First-principles data

Q: What does DFT-PBEsol give for a Mg-on-Ga substitution (Mg_Ga) in InGaAl2O6 (space group No. 160) (1 in 4)?
A: The substitution energy is 0.33 eV.

Task: estimate the r2SCAN+SOC result for a Zr-on-Nb substitution (Zr_Nb) (site 3 of 3) in Ta7Nb5 (space group No. 65) (1 in 10) (remark: doubtful: it includes the strain energy of another functional's geometry).
Answer: substitution energy 0.46 eV

Task: estimate the mBEEF result for a Zn-on-In substitution (Zn_In) in InAl5P3Sb3 (space group No. 156) (1 in 4) (remark: doubtful: it includes the strain energy of another functional's geometry).
Answer: substitution energy -0.52 eV

Task: estimate the MACE-MPA-0 (machine-learned potential) result for Ta substituting for Sc in YScPd (space group P31m) (1 in 9).
Answer: substitution energy 1.33 eV

Q: What does PET-OMat-S (machine-learned potential) give for a Ga-on-Sn substitution (Ga_Sn) in Ag3SnSe3 (space group No. 148) (1 in 4)?
A: The substitution energy is 0.17 eV.

Q: What does DFT-PBEsol give for Ta substituting for Mg in rock-salt MgSe (space group Fm-3m) (1 in 27)?
A: The substitution energy is 3.65 eV.

Task: estimate the DFT-r2SCAN result for a Ni-on-Cu substitution (Ni_Cu) in HfPt6Cu (space group No. 123) (1 in 4).
Answer: substitution energy 0.18 eV

Q: What does DFT (LDA) give for a Sb-on-Bi substitution (Sb_Bi) in NaBiZr2O6 (space group No. 146) (1 in 4) (remark: doubtful: it includes the strain energy of another functional's geometry)?
A: The substitution energy is 0.21 eV.

Q: What does r2SCAN+SOC give for a Sb-on-Si substitution (Sb_Si) (site 4 of 5) in Ta3Si5C8 (space group No. 6) (1 in 10) (remark: doubtful: it includes the strain energy of another functional's geometry)?
A: The substitution energy is 2.06 eV.

Q: What does SevenNet-l3i5 (machine-learned potential) give for Cu substituting for Ag (next to 3 Te) in Rb2Ag2SeTe (space group P-6m2) (1 in 8)?
A: The substitution energy is 0.03 eV.

Task: estimate the TM result for a Sb-on-Te substitution (Sb_Te) (site 3 of 5) in triclinic iridium ditelluride (space group No. 2) (1 in 30) (remark: doubtful: it includes the strain energy of another functional's geometry).
Answer: substitution energy 0.22 eV

Q: What does DFT-r2SCAN give for a Hf-on-Sr substitution (Hf_Sr) in Sr2Pt3NiAl4 (space group No. 21) (1 in 6)?
A: The substitution energy is 1.03 eV.

Task: estimate the MACE-MPA-0 (machine-learned potential) result for a Sn-on-Nb substitution (Sn_Nb) in CrNbCN (space group No. 160) (1 in 7).
Answer: substitution energy 4.51 eV

Task: estimate the DFT-r2SCAN result for a Ga-on-Al substitution (Ga_Al) (next to 3 Ag and 9 Al) in AgCuAl2 (space group No. 156) (1 in 18).
Answer: substitution energy 0.17 eV

Task: estimate the DFT-r2SCAN result for a Bi-on-S substitution (Bi_S) in stannite Ag2CdSnS4 (1 in 16).
Answer: substitution energy 1.97 eV

Q: What does DFT-HSE06 give for Te substituting for Se in plumboselite (Pb3SeO5) (space group Cmc21) (1 in 4) (remark: doubtful: it includes the strain energy of another functional's geometry)?
A: The substitution energy is -0.20 eV.